Simulation summary

With LAK on r²SCAN geometries, we obtain for an In atom (bonded to 5 O; 2.89 Å from the defect) at interstitial H (charge +1; as a hydroxyl; nearest metals Zn at 2.4 Å, Zn at 2.4 Å, In at 2.7 Å, In at 2.9 Å and Ga at 3.0 Å) in a-In–Ga–Zn–O with cation ratio In:Ga:Zn = 3:1:1 (remark: such values missed their lab check, which had only other elements; a learned potential made the glass) a ¹¹⁵In nuclear quadrupole coupling constant (C_Q) of 164 MHz.
With r²SCAN-D4/SMD//B3LYP-D4, we obtain for the Si–N bond-breaking reaction between H3PO4 and Si(NH2)2(OH)-NHSiH3 (silicon nitride in the cluster approximation) under aqueous conditions (6 additional explicit water molecules, 1 M etchant, associative mechanism) (remark: this method missed its lab check) a G_rel of the 3rd intermediate (adduct, T = 25 °C, zero at isolated reactants) of -41.9 kJ/mol, a ΔG_TS4 relative to the sum of the isolated reactants (H transfer, T = 25 °C) of -43.0 kJ/mol, a ΔG_IM4 relative to the sum of the isolated reactants (adduct, T = 25 °C) of -41.3 kJ/mol, a Gibbs energy at 25 °C of transition state 5 (2 hydrogen transfers) with respect to the infinitely separated reactants of -41.0 kJ/mol, a ΔG of the fifth intermediate (adduct) vs. separated reactants at 25 °C of -72.2 kJ/mol and a Gibbs free energy of TS6 (Si-N bond cleavage) relative to the separated reactants at 25 °C of -53.0 kJ/mol.
Calculations on the dissociation of adsorbed CH3CH(CH3)OH into adsorbed CH3C(CH3)OH and H on Ir(111) with 1.9 preadsorbed Cp ligands per nm² (slab cell with a surface area of 1.61 nm²) with optB88-vdW//rev-vdW-DF2 (remark: the same calculation in rev-vdW-DF2 missed its lab check on clean surfaces' barriers; the layer has a lower arrangement that the search missed; it binds differently on the clean surface; the clean surface's cell may differ in width) yield a coverage-induced shift of the transition-state energy from its clean-surface value, both relative to the gas phase of 0.14 eV.
With r²SCAN on PBEsol geometries, we obtain for N atoms randomly occupying interstitial sites in AlIr (Pm-3m, No. 221) (11.8 defects/100 lattice sites, MLIP-chosen starting site) (remark: the interstitials may not be on their most stable site; many interstitials left their starting site) an energy change per interstitial when started instead from the DFT-search site of 0.05 eV.
With ωB97M-V/C-PCM//B3LYP-D4, we obtain for HF2⁻-mediated Si–O bond scission in the SiO2 model cluster Si(OSiH3)F2-OSiH3 in water (no further explicit waters, etchant at 1 mol/L, associative path) (remark: this method missed its lab check; with so few waters the separated reactants lie too high, so the etchant seems too reactive) a Gibbs free energy of TS3 (Si-O bond cleavage) relative to the separated reactants at 25 °C of -4.3 kJ/mol and a product-complex free energy at 25 °C, referenced to the free reactants of -25.3 kJ/mol.
Calculations on the InP(110)-supported Sb_6 cluster (bare support) (most stable structure located, not reacted with the substrate) with r²SCAN+rVV10 (remark: this method missed its lab check) yield an energy gain per atom on clustering of isolated adatoms (positive if clustering is favourable) of 0.86 eV, a detachment energy of one atom to an isolated adatom of 1.44 eV, a cluster binding energy per atom with respect to atoms in vacuum (> 0 if bound) of 2.89 eV, a reaction energy for dissociation into adsorbed fragments of 4 and 2 atoms of 1.30 eV and a reaction energy for dissociation into adsorbed fragments of 3 and 3 atoms of 1.85 eV.
With r²SCAN+rVV10//rev-vdW-DF2, we obtain for Rh(Me-amd)(CO)2(ads) → Rh(CH3NC(CH3)NCH2)(CO)2(ads) + H(ads) on the Rh(111) surface precovered with 11.4 Al atoms per nm² (1.57 nm² cell, Me-amd: N,N'-dimethylacetamidinate) (remark: the same calculation in rev-vdW-DF2 missed its lab check on clean surfaces' barriers; the layer has a lower arrangement that the search missed; the surface itself rearranges; the search may have missed a lower arrangement of the layer; the slab's lower magnetic state isn't used; it binds differently on the clean surface) a coverage-induced shift of the transition-state energy from its clean-surface value, both relative to the gas phase of 0.15 eV.
Calculations on one impact of a neutral 25 eV Xe atom on (2×1) O overlayer of 0.5 ML coverage on Mo(110), O in threefold hollows (incident along the normal, on a line that passes 0.97 Å from Mo 0.1 Å below the top and 1.70 Å from Mo at the top, slab at 0 K, at the moment of the greatest force on the projectile) with r2SCAN (remark: not checked against measurements; one trajectory, not a mean) yield a potential energy change ΔE_pot from the resting slab and far-off projectile of 11.19 eV.
Calculations on gaseous Ru(CH2CHCH2)(cod)Cl (cod: 1,5-cyclooctadiene) with ωB97X-D3(BJ) yield a dipole moment μ of 5.25 D.
Calculations on gaseous Ga(NH2)(NHtBu)2 (name: amidobis(tert-butylamido)gallium) with B2GP-PLYP-D3(BJ)//ωB97X-D3(BJ) (remark: not checked against measurements) yield an adiabatic ionization energy of 7.58 eV.
With RPBE//r²SCAN+rVV10, we obtain for the reaction Al(THF)2* + 3 F* → Al vacancy + AlF3(THF)2(g) at a top Al atom (originally bonded to 3 F and 3 O) on surface-fluorinated α-Al2O3(0001), 10.2 F nm⁻² (1.37 nm² supercell with the surface rebuilt) (remark: not checked against measurements; a state may be metastable; the surface has many rebuilt forms, and lower ones may exist) an energy to desorb the etch product of 1.70 eV.
Calculations on C on Si's site with added F near the interface of nitrided SiO2 on the polar faces of 4H-SiC (0.7 Å into 4H-SiC from interface 1, Si face (0001) of 4H-SiC against nitrided SiO2) with HSE06 (remark: one site in one model) yield a spin-only total magnetic moment of the supercell, charge state +1 of 0.00 Bohr magnetons.
Calculations on an In atom (bonded to 5 O and 1 H; to 5 O without the defect; 1.99 Å from the defect) at an O vacancy holding two H (charge 0; as two H on metals; the missing O was bonded to 1 In and 2 Ga; nearest metals Ga at 2.0 Å, In at 2.0 Å, Ga at 2.4 Å, Ga at 3.0 Å and Ga at 3.2 Å) in amorphous In-Ga oxide (In:Ga = 1:5) with r2SCAN (remark: such values missed their lab check, which had only other elements; a learned potential made the glass) yield a ¹¹⁵In nuclear quadrupole coupling constant (C_Q) of 183 MHz and an asymmetry parameter η of the electric field gradient tensor of 0.46.
With r²SCAN+rVV10//rev-vdW-DF2, we obtain for SiCl3CH3* → SiCl2CH3* + Cl* on Co/Si-terminated CoSi2(110) (remark: not checked against measurements) a reaction energy with each species adsorbed separately of -0.93 eV.
With PBEsol ΔSCF on HSE06 geometries, we obtain for a Si atom (bonded to 2 Si at 2.33 to 2.35 Å and 2 Ge at 2.39 to 2.42 Å; 3.9 Å from the defect's centre; 4.8 Å into the Si0.5Ge0.5 from the interface) at a Si vacancy (charge 0; 7.7 Å into the Si0.5Ge0.5 from the interface) in a stack of pseudomorphic Si0.5Ge0.5 on Si(001) (remark: atoms' shifts narrowly missed their lab check; one small model of the interface; the frozen core made Si's shifts 12% too large in test molecules) a Si 2p chemical shift relative to the same atom in the absence of the defect of -0.17 eV, an initial-state contribution to the Si 2p core-level shift relative to the same atom without the defect of -0.09 eV and a Si 2p chemical shift due to final-state effects, relative to the same atom in the defect-free system of -0.08 eV.
With r2SCAN, we obtain for scandium replacing silicon in 3C-SiC (F-43m, No. 216) (lowest-energy configuration for each charge state) (remark: the spin is unsure; not checked against measurements) a relaxation volume ΔV_rel of the +1 charge state, Fermi energy at the valence band edge of 9.3 Å3, a charge-state +1 relaxation volume, Fermi level pinned to the conduction band edge of 8.9 Å3, a lowest (most negative or least positive) strain derivative of the formation energy among defect orientations, (001) biaxial tension, charge state +1, Fermi level at the valence band maximum of -189 meV/%, a biaxial strain coefficient of the defect formation energy ((001) plane, tensile positive), highest value over all orientations, charge state +1, Fermi energy at the valence-band edge of -174 meV/%, a dE_f/dε for uniaxial stress ∥ [110] (ε > 0 in tension, q = +1, E_F = E_VBM, min. over orientations) of -105 meV/% and a max ∂E_form/∂ε for [110] uniaxial stress, tension positive, maximum taken over orientations, charge state q = +1, ε_F = VBM of -92 meV/%.
Calculations on randomly distributed substitutional Cl on Rh sites in AlRh (Pm-3m, No. 221) (concentration 24% on the rhodium sublattice, 11.8 per 100 sites overall) with PBEsol (remark: the lattice partly rebuilt itself on relaxing; a cell changed shape, which a film might not allow; not fully relaxed) yield a N(E_F) of 0.26 states/(eV atom).
With DD-RSH-CAM, we obtain for chromium at an interstitial site in ZrHfO4 (P-1, No. 2) (alloy with an ordered atomic arrangement) (remark: a lower state may be missing; this method missed its lab check on levels) a FWHM at 300 K of the luminescence from electron capture by a centre of charge +3 of 0.83 eV.
Calculations on the band of the torsion of OH bonded to Si (one mode per cell) at the reacting site before the step O-HfCl3* + MeOH → O-HfCl2(OMe)* + HCl (earlier: HfCl4 binds at O-H and loses Cl as HCl) on alpha-cristobalite SiO2 (101) surface carrying 4.9 × 10¹⁴ single silanols/cm² (1.6 nm² per periodic cell) with PBEsol (remark: such values missed their lab check in r2SCAN+rVV10) yield an ω_harm of 529 cm-1.
With PBE0-D3(BJ) on a saddle from the learned potential OrbMol-v2, we obtain for the gas-phase insertion Ru(CH3)Cp(CO)2 + SiCl2 → Ru(SiCl2CH3)Cp(CO)2 (remark: not checked against measurements; DFT didn't confirm this saddle) an E_el(TS) − ΣE_el(isolated reactants) for the singlet path of 63.4 kJ/mol.
Calculations on tantalum replacing silicon in Si2CN4 (Aea2, No. 41) with r²SCAN with HSE06 band edges (remark: a charge may not be stable; a further charge may be stable; the carriers may be the host's own; this method missed its lab check) yield a lowest value of q among the stable charge states of -3 e.
With HISS, we obtain for a Si vacancy near the interface of nitrided SiO2 on Si(110) (8.4 Å deep on the Si side of interface 1, 4 Si bonds at the site) (remark: one site in one model; the same calculation in HSE06 missed its lab check) an E_t − E_v (+2/+1), Si of 0.07 eV, an E_t − E_v (+1/0), Si of 0.40 eV, an E_t − E_v (0/-1), Si of 0.96 eV and an E_t − E_v (-1/-2), Si of 1.17 eV.
With harmonic transition-state theory on rev-vdW-DF2, we obtain for SiF3N(CH3)2* → N(CH3)2* + SiF3* on the Ni/Si-terminated NiSi(010) surface (b < a < c) (remark: this method missed its lab check on barriers) a log10(k_f/s⁻¹) at 200 °C of 10.0, a log10(k_f/s⁻¹) at 300 °C of 10.3, a log10(k_f/s⁻¹) at 400 °C of 10.6, a lg(k_rev/s⁻¹) at 300 °C, site-normalised, unit coverages of 3.6 and a log10 of the reactive sticking probability at 300 °C of -2.9.
Calculations on the reaction Ti(N(CH3)2)3Cp(g) + 11 AlH(CH3)2(g) → TiAl(s) + 10 Al(CH3)3(g) + 3 HCN(g) + 7/2 H2(g) with CCSD(T) with measured sublimation enthalpies and rev-vdW-DF2's formation energy of the solid yield a ΔH_298K for the reaction of -1.48 eV.
Calculations on the reaction HBr(g) → Br(surface) + 1/2 H2(g) on initially bare Nb(110), after adsorbing 9.8 Br per nm² (0.92 nm² cell) with r²SCAN+rVV10 (remark: this method missed its lab check) yield an average ΔE of reaction over the coverage range from zero to the present coverage of -2.33 eV.
With r2SCAN, we obtain for heavily doped β-Ga2O3 (C2/m) in which Ti occupies 1.67% of the Ga positions (N_Ti = 6.3×10²⁰ cm⁻³) (q = 0 dopants repeated periodically, site bonded to 6 O, r2SCAN lattice constants of the undoped host) (remark: not checked against measurements) an average linear lattice expansion if the cell were free to relax of 0.085 %, a Δa/a₀ on relaxing the cell of 0.056 %, a lattice strain along b if the cell were freed of 0.136 %, a strain perpendicular to the a–b plane if the cell were allowed to relax of 0.064 %, a linear lattice dilation per unit dopant density of 1.35 Å3 and a theoretical energy gap change attributable purely to doping-induced lattice strain of -0.020 eV.
Calculations on the hydrolytic breaking of the Si-Si bond by aqueous acid (H3O⁺) in silicon modeled as the cluster SiF3-SiH3 (3 additional explicit water molecules, 1 M etchant, associative mechanism) with ωB97M-V/C-PCM//B3LYP-D4 (remark: this method missed its lab check; probably too high, as the hydronium must stay beside the bond) yield a Gibbs energy change ΔG for forming the prereaction complex from the separated reactants at 25 °C of 43.8 kJ/mol, a Gibbs free energy of the first transition state (Si-O bond formation and H transfer) relative to the separated reactants at 25 °C of 112.8 kJ/mol, a free energy of the adduct intermediate relative to the isolated reactants at 25 °C of 89.0 kJ/mol, a ΔG(TS2) vs. separated reactants (Si-Si breaks, H transfer, 25 °C) of 202.8 kJ/mol and a product-complex free energy at 25 °C, referenced to the free reactants of -50.2 kJ/mol.
With LAK on r²SCAN geometries, we obtain for an O atom (bonded to 2 Ga and 1 Zn at 1.81 to 2.02 Å) in amorphous GaZnO_x (Ga/Zn = 5/1) (no defects, quench #8) (remark: such values missed their lab check; a learned potential made the glass) a ¹⁷O NMR quadrupolar coupling parameter C_Q of 5.16 MHz.
With r²SCAN+rVV10, we obtain for a slab of Pca2_1 Hf0.5Zr0.5O2(111) in contact on both sides with the (111) surface of short-circuited platinum electrodes (6 cation planes thick, ordered alloy, fcc Pt strained to fit the film, abrupt single-domain model, polarization counted from cubic fluorite, with 1 O removed for each outermost cation at its top interface, polarized toward the top interface) (remark: not checked against measurements; an electrode reconstructed; the film became polar in the plane at an interface; an electrode reconstructed in the reference capacitor) a shift in the top-electrode electron injection barrier, referenced to the stoichiometric interface of -1.21 eV.
With harmonic transition-state theory on rev-vdW-DF2, we obtain for the reaction Ru(C6H6)(chd)* + O* → Ru(chd)* + cyclo[CH(O)CHCHCHCHCH]* on Ru(10-15) (chd: 1,3-cyclohexadiene) (remark: this method missed its lab check on barriers; an adsorbate's ring lies on the surface, and has nearly left its metal; an earlier saddle may be higher) a log10 k_fwd (s⁻¹ per site, unit coverages) at 200 °C of -11.4, a log10 k_fwd (s⁻¹ per site, unit coverages) at 300 °C of -7.1 and a log10 k_fwd (s⁻¹ per site, unit coverages) at 400 °C of -4.1.
With PBEsol on r²SCAN geometries, we obtain for Au migration by the vacancy mechanism in TiSi (Pnma) (on Si's site, paired with a vacancy of Si, axes b < c < a) (remark: the same calculation in r2SCAN missed its lab check) a Q at fixed vacancy concentration of 2.94 eV.
Calculations on an O atom (of a hydroxyl; neighbours In at 2.25 Å (which has 6 O), In at 2.29 Å (6 O), In at 2.30 Å (6 O); H at 0.983 Å; 0.98 Å from the defect) at interstitial H (charge +1; as a hydroxyl; nearest metals Zn at 2.4 Å, In at 2.5 Å, In at 2.6 Å, In at 2.7 Å and Zn at 2.8 Å) in amorphous InZnO_x (In/Zn = 2/1) (1 eV broadening, energies calibrated against the measured ZnO peak) with LAK with a full core hole on r²SCAN geometries (remark: not checked against measurements; a learned potential made the glass) yield an O K-edge XAS peak cross-section (1st of 3 peaks) of 1.45 Mb, an O K-edge XAS intensity at the top of peak 2 of 3 (as a cross section) of 1.13 Mb and an O K-edge XAS peak height (absolute cross section, 3rd of 3 peaks) of 0.34 Mb.